Task: estimate the DFT-r2SCAN result for the double perovskite Ba2CaMoO6(110) surface (12.0 Å film).
Answer: IP 5.14 eV